Calculated properties

Formula & Space group & Case & Method & 300 K resistivity of 8-nm-wide square nanowires from r2SCAN, corrected for spin-orbit interaction where applicable [μΩ·cm] \\
\hline
InRhSc2 & P4/mmm & spin-orbit: if heavy & DFT (r2SCAN) & 40.8 \\